Computed values

compound; symmetry; system; functional; remark; result
gas-phase electron-impact dissociative ionization ReI5 + e⁻ → I⁺ + ReI4 + 2e⁻; -; -; CCSD(T)//ωB97X-D3(BJ); "not checked against measurements; includes a large, rough spin-orbit shift"; minimum energy thermochemically required for the reaction at 0 K 11.59 eV
CH3C(O)OOH + SiF2(OH)(GeH3) → CH3COOH + SiF2(OH)(OGeH3) (in water); -; purely implicit solvation in pure water, undissociated molecules at 1 M; LC-ωPBE-D3(BJ)/SMD//B3LYP-D4; checked against only a few measurements; reaction free energy at 25 °C -469.4 kJ mol⁻¹
zinc-blende Ge0.5Si0.5; #216; antimony at the silicon position, ordered model, q = +1; r2SCAN + T-matrix; "not checked against measurements; the real, disordered material conducts heat much less well"; lowest resonant phonon-scattering frequency, sharp or broad, from the scattering phase shifts 2.4 THz
zinc oxide (ZnO); -; defect pair of lithium at the zinc position and magnesium at the zinc position, charge 0, spin 1/2, about Cs symmetry, nucleus: Li with 3 O at 1.88 to 1.89 Å, part of the defect, 2.5 Å from the atom with the most spin; PBEsol on HSE06 geometries; another electronic state than HSE06's; "⁷Li Fermi contact coupling A_iso -1.05 MHz; anisotropic ⁷Li hyperfine constant b (A∥ = a + 2b) 0.52 MHz; ⁷Li quadrupolar coupling constant C_Q -0.27 MHz; Voronoi spin population of the atom 0.001 electrons"
amorphous In-Zn oxide (In:Zn = 1:2); -; O atom (neighbours In at 2.09 Å (which has 5 O), In at 2.13 Å (6 O), In at 2.27 Å (6 O), Zn at 2.30 Å (5 O)), defect-free, quenched sample 2, 1 eV broadening, energy scale calibrated to ZnO's measured peak; r2SCAN with a full core hole; "such values missed their lab check; a learned potential made the glass"; "oxygen K-edge photoabsorption onset (defined by σ reaching 0.25 Mb) 531.54 eV; normalized first moment of the O K-edge XAS spectrum over 528–548 eV 538.11 eV; X-ray absorption peak energy E_p (O K edge, 1st of 3 peaks) 533.1 eV; position of the 2nd of 3 oxygen K-edge absorption peaks 537.5 eV; energy of the 3rd of 3 peaks in the O K-edge XAS spectrum 539.9 eV"
beta-Ga2O3; C2/m; Fe on Ga's site next to Zn on Ga's site, charge 0, spin 2, on the Ga site with 4 O at a mean 1.84 Å and the Ga site with 6 O at a mean 2.00 Å, about C1 symmetry, nucleus: O with 3 Ga at 1.88 to 2.12 Å and 1 Fe at 1.99 Å, 1.99 Å from the atom with the most spin; r2SCAN on HSE06 geometries; -; "eQV_zz/h at the ¹⁷O nucleus 2.13 MHz; Voronoi spin population of the atom 0.041 electrons"
YAG (Y3Al5O12); Ia-3d; Li on Al's site, on the 24d site with 4 O neighbours at a mean 1.77 Å, with the pure elements as reservoirs; rev-vdW-DF2 with HSE06 band edges; not checked against measurements; "E_form (E_F at midgap) 4.43 eV; thermodynamically stable charge state at E_F = E_VBM + E_g/2 -2 e"
the gas-phase oxidative addition Ni(CO)3 + SiHCl3 → NiH(SiCl3)(CO)3; -; -; ωB97X-D3(BJ); -; "Hirshfeld atomic charge on nickel in reactant 1 -0.04 e; separation between the Si and H atoms of the second reactant's reacting bond 1.47 Å; Mayer bond order of the reacting Si-H bond in the second reactant 0.94; Hirshfeld charge at the Si center of the second reactant 0.35 e"
H_i defect in amorphous In-Hf oxide, cation ratio In:Hf = 5:1; -; averaged across sites; r2SCAN meta-GGA; "a learned potential made the glass; not checked against measurements; some of its traps are shallow in r2SCAN, and may ionise in a larger cell"; total energy of the O–H configuration with two electrons trapped nearby minus that of the hydride, both at charge -1 -0.37 eV
hydroxylated (101) face of α-cristobalite SiO2 with 4.9 OH nm⁻² present as single silanols; -; band of the antisymmetric deformation of CH3 bonded to Si (4 modes per cell) at the reacting site after the step O-H* + SiMe3(NC4H8) → O-SiMe2(NC4H8)* + CH4, 1.6 nm² surface cell; r2SCAN+rVV10; "such values missed their lab check in r2SCAN+rVV10; the product may have lower forms"; "lowest harmonic frequency in the band 1435 1/cm; maximum harmonic wavenumber among the band's modes 1450 1/cm"
Si dangling-bond defect backed by Ge, O and Si, one each, near the interface of HfO2/SiO2 on Si0.5Ge0.5(001) strained to Si; -; 0.7 Å into the Si0.5Ge0.5 from interface 1, the upper (001) face of Si0.5Ge0.5 against SiO2, total charge 0, reaction: Si• + HCl → Si-Cl + H; r2SCAN+rVV10; "one path at one site in one model; not checked against measurements"; reaction energy from isolated reactants to isolated products 0.39 eV
MgZnO2 (Pmc21) with 6.25% of the Mg sites occupied by Nb (1.3×10²¹ cm⁻³); -; non-SOC calculation, ordered alloy host at its undoped r2SCAN lattice constants, periodic neutral impurity array; TASK on r2SCAN geometries; not checked against measurements; "⟨E⟩ − E_VBM of the lowest majority-spin Nb d conduction-band level 5.51 eV; onset of the lowest majority-spin Nb d-derived states in the conduction band above the VBM 5.36 eV; upper band edge of the lowest majority-channel Nb d state in the conduction band relative to the VBM 5.68 eV; fractional occupation of the lowest-energy majority-spin Nb d level in the CB 0.0 %; Nb-projected weight of the lowest spin-majority Nb d state in the conduction band 65 %"
an extra Ru atom in amorphous GeSe; -; mean over cells' lowest sites; HSE06 on r2SCAN geometries; "not checked against measurements; a learned potential made the glass; a charge between them is left out, as it didn't stay on the guest"; charge-state transition level (2+/0) referenced to the VBM 0.41 eV
monoclinic zirconia; -; carbon at the oxygen position, O site, CN = 3 (Zr), d_avg = 2.09 Å, M = 1 μB (q = +5), 0 μB (q = +4), metastable at q = +4; r2SCAN meta-GGA; "it has rearranged away from the named sites; one charge is never the lowest (negative U)"; "offset ΔQ of the potential energy curve minima for charge states +5 and +4 2.75 amu^½ Å; largest shift in atomic position between the relaxed +5 and +4 charge states 0.23 Å"
amorphous In-Ga-O with In:Ga = 3:1; -; quenched, defect-free, sample ID 5; LAK ΔSCF on r2SCAN geometries; "such values missed their lab check; a learned potential made the glass"; "shift in mean XPS binding energy difference (O 1s − In 3d), referenced to crystalline In2O3 -0.01 eV; Δ[E_B(O 1s) − E_B(Ga 2p)] (mean binding energies, relative to crystalline β-Ga2O3) -0.40 eV"
hexagonal lanthanum oxide; #164; carbon at the oxygen position, net spin moment: 1 μB for charge +3, 2 μB for charge +2, metastable defect configuration for charge +3; r2SCAN meta-GGA; one charge is never the lowest (negative U); "offset ΔQ of the potential energy curve minima for charge states +3 and +2 3.08 amu^½ Å; largest shift in atomic position between the relaxed +3 and +2 charge states 0.14 Å"
short-circuited Zr(0001)/wurtzite Al0.75Y0.25N(0001)/Zr(0001) capacitor; -; t = 8 cation layers, cation-ordered alloy (minority species in zigzag chains), Zr (hcp) strained to lattice-match the film, monodomain state; LDA on r2SCAN+rVV10 geometries; "the same calculation in r2SCAN+rVV10 missed its lab check; an interface reacted; a band edge is near the Fermi level in r2SCAN+rVV10, so carriers may spill into the film; includes any change in the interface's bonding"; electron barrier change ΔΦ_n upon polarization switching (away from the electrode minus toward it) -1.10 eV
TaBr dissociation (TaBr* → Ta* + Br*) on Al3Ta(110), Al terminated, at an Al precoverage of 6.5 per nm²; -; supercell area of 1.4 nm²; r2SCAN+rVV10//rev-vdW-DF2; "the same calculation in rev-vdW-DF2 missed its lab check on clean surfaces' barriers; an adsorbed state may be short-lived; the barrier may be too high, as the path starts above the reactants' lowest state; the surface itself rearranges"; reverse E_a relative to isolated adsorbed products 0.23 eV
exchange reaction SiH2Br2(g) + AlH3(g) → SiH3Br(g) + AlH2Br(g); -; -; r2SCAN-D4//ωB97X-D3(BJ); not checked against measurements; enthalpy change of the reaction at 298 K -76.7 kJ mol⁻¹
Si(111)–OH; -; one impact of a neutral 50 eV Ar atom, along the normal, straight-in line passing 1.68 Å from O (z = +1.7 Å) and 1.72 Å from Si (z = 0), z from the top, slab at 0 K, when the projectile feels its largest force; r2SCAN molecular dynamics; one trajectory, not a mean; "net force on the projectile 49.0 eV/Å; projectile–Si nearest-neighbor distance 1.47 Å; projectile kinetic energy 13.06 eV"
HCHO* on cod-precovered Ru(0001) (1.3 cod/nm²); -; 1.59 nm² cell, cod: 1,5-cyclooctadiene; rev-vdW-DF2; -; "smallest bond length between C of the adsorbate and Ru of the surface 2.13 Å; smallest bond length between O of the adsorbate and Ru of the surface 2.16 Å; max. C-H bond length (adsorbate) 1.11 Å; C–O bond distance in the adsorbate 1.42 Å"
fluorinated monoclinic HfO2(-111), with 18.3 F per nm²; -; intact adsorbed W(CO)6, coverage 0.76 per nm²; r2SCAN on r2SCAN+rVV10 geometries; "the surface is metastable, as it has a lower form; a bond of the surface opens"; adsorbate-induced vacuum level shift relative to the adsorbate-free surface -0.55 eV
polar orthorhombic (Pca21) Hf0.5Zr0.5O2 with Be on 3.12% of the cation sites and compensating vacancies on 1.56% of the O sites; -; film orientation (001), +2% biaxial strain, single quasi-random Zr16Hf15BeO63 supercell, lowest unconstrained path located for switching 32 formula units; DFT (PBEsol); "not checked against measurements; the path passes a structure below both polar states"; energy barrier for polarization reversal 13.8 meV per formula unit
Ca-doped InP (F-43m, 6.1×10²⁰ cm⁻³, 3.12% of In sites substituted); -; neutral dopant repeated periodically, cell clamped at the dopant-free r2SCAN+rVV10 lattice, SO coupling ignored; TASK on r2SCAN geometries; not checked against measurements; E_VBM − E_F of the pure host at equal hole concentration with a homogeneous compensating background charge 0.182 eV